| Formula | System | Method | Remark | Initial-state Se 3d binding-energy shift from the perfect crystal (one atom 0.2 Å from the defect's centre) [eV] | Initial-state W 4f binding-energy shift from the perfect crystal (mean over 2 atoms 2.3 Å from the defect's centre) [eV] | Initial-state Se 3d binding-energy shift from the perfect crystal (mean over 2 atoms 3.2 Å from the defect's centre) [eV] | Initial-state Se 3d binding-energy shift from the perfect crystal (mean over 2 atoms 3.3 Å from the defect's centre) [eV] | Initial-state W 4f binding-energy shift from the perfect crystal (one atom 3.6 Å from the defect's centre) [eV] | Initial-state Se 3d binding-energy shift from the perfect crystal (mean over 4 atoms 3.6 Å from the defect's centre) [eV] |
|---|---|---|---|---|---|---|---|---|---|
| 2H-tungsten diselenide | tungsten vacancy neighboring a selenium vacancy, 2H structure, lattice parameters fixed at measured values, net charge 0 | r2SCAN | such values missed their lab check, which had only other elements | 0.27 | 0.09 | -0.66 | -0.69 | 0.14 | 0.01 |